DFT results

Au1 In1 Sb1 [P3m1], 121Sb Mössbauer parameters
functional: r²SCAN+rVV10
δIS (Sb, rel. to InSb): -1.81 mm/s
electric quadrupole interaction parameter eQV_zz for antimony: -0.15 mm/s